## Sr2CuGaO3S [P4/nmm, no. 129]
DFT (r2SCAN) results
density of states effective mass for electrons: 0.32 m0
effective conduction band density of states (300 K): 4.5e+18 cm⁻³
energy difference between the first and second conduction bands: 0.48 eV
hole effective mass: 1.3 m0
m*_DOS,h: 3.5 m0
valence band effective density of states Nv at room temperature: 1.6e+20 cm⁻³

## TlAg2TeBr8 [P2/m, no. 10]
r2SCAN+rVV10 results
average Tl Bader charge: 0.83 e
average Ag Bader charge: 0.57 e
average Te Bader charge: 1.37 e
average Br Bader charge: -0.42 e

## Na2LiCuF6 [P21/c, no. 14]
DFT (r2SCAN) results
Cu–F nearest-neighbor distance: 1.89 Å
Li–F nearest-neighbor distance: 2.00 Å
Na–F nearest-neighbor distance: 2.27 Å

## TaNiSe5 [Cmcm]
r2SCAN+rVV10 results
elastic stiffness constant C11: 142 GPa
elastic stiffness constant C12: 12.0 GPa
elastic stiffness constant C13: 35.9 GPa
elastic stiffness constant C22: 38.1 GPa
elastic stiffness constant C23: 19.0 GPa
elastic stiffness constant C33: 151 GPa

## SrPdF4 [I4/mcm, no. 140]
r2SCAN with spin–orbit coupling results
valence-band spin-splitting energy: 0.00 meV
spin-splitting parameter α of the valence band: 0.00 eV Å
spin-splitting energy ΔE (CB): 0.00 meV
SOC-induced spin-splitting parameter α (conduction band): 0.00 eV Å

## TiTaNb2C4 [P2/m, no. 10]
DFT (r2SCAN) results
colour parameter L*: 67
a*: 6
CIE b*: 4
C* (CIELAB color): 7

## TiP4O12 [C2/c, no. 15]
DFT (r2SCAN) results
me* along c: 1.8 m0

## W2Ir2PtB5 [Imm2]
DFT (r2SCAN) results
calculated fundamental gap including spin–orbit effects: 0.00 eV

## Hf4CS5 [C2/m]
DFT (r2SCAN) results
remark: metallic, and in good metals electrons carry most of the heat
Pugh's ratio B/G: 1.38
longitudinal elastic wave velocity (vl): 4.68 km s⁻¹
S-wave velocity VS: 2.84 km s⁻¹
Debye velocity: 3.14 km s⁻¹
ΘD: 352 K
minimum lattice thermal conductivity κ_min: 0.82 W/mK

## Zr5As3S [P63/mcm, no. 193]
DFT (r2SCAN) results
N(EF): 0.49 per eV per atom

## orthorhombic AgSCN [Pnnm, no. 58]
DFT (r2SCAN) results
elastic stiffness constant C44: 3.1 GPa
elastic stiffness constant C55: 4.9 GPa
elastic stiffness constant C66: 10.2 GPa

## FeNiZn2 [P4/mmm]
DFT (r2SCAN) results
ρ × λ (worst axis): 11.2 ×10⁻¹⁶ Ω m²
spin polarization P of the electric current: 56 %

## TaZn3 [Pm-3m]
DFT (r2SCAN) results
compression modulus: 146 GPa

## BiInSe2 [R3m, no. 160]
r2SCAN shifted to the HSE06 gap with spin–orbit coupling results
calculated absorption threshold measured from the band-gap energy: 0.01 eV
photon energy hν at the 10 per micron onset of direct absorption: 0.96 eV
589 nm absorption coefficient due to k-conserving transitions: 52 per μm
maximum theoretical PV efficiency for a 0.5-micrometer-thick absorber (direct absorption only): 4.2 %

## Ru6ZnAl5 [Immm, no. 71]
DFT (r2SCAN) results
elastic stiffness constant C44: 140 GPa
elastic stiffness constant C55: 80.3 GPa
elastic stiffness constant C66: 140 GPa

## fergusonite YNbO4 [C2/c]
DFT (r2SCAN) results
modulus of rigidity: 63.1 GPa
Young's modulus (Y): 166 GPa
Poisson ratio (ν): 0.32
theoretical density: 5.53 g/cc
modulus of hydrostatic compression: 148 GPa
AU: 0.77
expt.: density 5.57 g/cm³ (β-fergusonite, calculated from cell)